Simulation summary

interstitial O near the Si(111)/SiO$_2$ interface, 0.5 Å into the Si from interface 2, bonded to 2 Si at charge 0, Fermi level at the VBM of Si, against O2 molecules by r2SCAN meta-GGA (remark: one site in one model; not checked against measurements) -> ΔH$_f$ (q = 0) -3.35 eV
P_ad on Pt(111) by r2SCAN+rVV10//rev-vdW-DF2 (remark: the same calculation in rev-vdW-DF2 missed its lab check) -> E$_{form}$ using PH$_3$ gas and H$_2$ gas as references -2.55 eV
NH2 adsorbed on Mo(321) precovered with 6.3 Br per nm², 1.11 nm² cell by rev-vdW-DF2 (remark: this method missed its lab check on clean surfaces) -> E$_{form}$ using NH$_3$ gas and H$_2$ gas as references -1.18 eV, adsorption energy difference from the bare surface (positive if weaker) 0.54 eV
N_ad on Cp/Ru(0001) with a Cp surface density of 1.9 nm⁻², periodic surface cell of 1.59 square nanometres by optB88-vdW//rev-vdW-DF2 (remark: the same calculation in rev-vdW-DF2 missed its lab check on clean surfaces) -> E$_{form}$ using NH$_3$ gas and H$_2$ gas as references -0.35 eV
CF$_2$C(O)O adsorbed on Ir(111) with an F precoverage of 7.8 nm⁻², periodic surface cell of 1.03 square nanometres by r2SCAN+rVV10//rev-vdW-DF2 (remark: the same calculation in rev-vdW-DF2 missed its lab check on clean surfaces) -> formation energy referenced to gas-phase H$_2$O, CH$_4$, HF and H$_2$ 4.17 eV, adsorption energy difference from the bare surface (positive if weaker) 0.16 eV
cyclo[CH2CH2CHCHCH] adsorbed on Al/Cu-terminated θ-CuAl2(101) by r2SCAN+rVV10//rev-vdW-DF2 (remark: the same calculation in rev-vdW-DF2 missed its lab check) -> E$_{form}$ using CH$_4$ gas and H$_2$ gas as references 5.20 eV
Al(N(CH$_3$)$_2$)(CH$_3$O) on Al-terminated D0_23 ZrAl$_3$(110) by optB88-vdW//rev-vdW-DF2 (remark: the same calculation in rev-vdW-DF2 missed its lab check) -> E$_{form}$ (ref. Al(s), CH$_4$(g), NH$_3$(g), H$_2$O(g), H$_2$(g)) -0.17 eV
S_O defect near the amorphous SiO$_2$/1L MoS$_2$ interface, 4.1 Å into the amorphous SiO2 from interface 2, at a site bonded to 2 Si, Fermi level at the VBM of monolayer MoS2, against orthorhombic S8 and O2 molecules by HSE06+D3(BJ) (remark: one site in one model; not checked against measurements) -> ΔH$_f$ (q = 0) 3.21 eV